{"compound": "α-cristobalite SiO2(101) with 4.9 single silanols per nm²", "system": "band of the Mo-N stretch of NH2 bonded to Mo (mixed with the wag of NH2 bonded to Mo; one mode per cell) at the reacting site after the step O-MoCl4* + NH3 → O-MoCl3(NH2)* + HCl (earlier: MoCl5 binds at O-H and loses Cl as HCl), 1.6 nm² cell", "method": "r2SCAN+rVV10", "remark": "the product may have lower forms", "share of the named motion in the band [%]": 57}